| Crystal | Symmetry | Method | Remark | Result | expt. |
|---|---|---|---|---|---|
| Ru2RhCo4Ni | P4/mmm | rVV10 | doubtful; without LO-TO splitting | ω$_{max}$(Γ) 249 1/cm | - |
| MoTi$_{2}$S$_{4}$Se$_{2}$ | P$\bar{3}$m1 | MS1 | doubtful | density of electronic states g(E) within roughly 0.2 eV on either side of the Fermi level 0.315 states/eV per atom | - |
| URu2Si2 | I4/mmm | r2SCAN | not the ground state | density of electronic states g(E) within roughly 0.2 eV on either side of the Fermi level 0.520 states/eV per atom; spin polarization near E$_{F}$ 13.05 %; maximum local spin moment 2.257 Bohr magnetons | ordered moment = 0.03 μB (for U, approximate saturation moment) |
| Li$_{2}$O | P4$_{2}$/mnm | PBEsol | - | reciprocal of the direction-averaged inverse hole effective mass 1.577 mₑ; G$_{VRH}$ 29.91 GPa; polycrystalline Young's modulus (Hill) 78.49 GPa; elastic modulus C$_{11}$ 77.51 GPa; elastic modulus C$_{12}$ 73.11 GPa | Li2O (Fm-3m): Young's modulus = 140 GPa (ceramic) |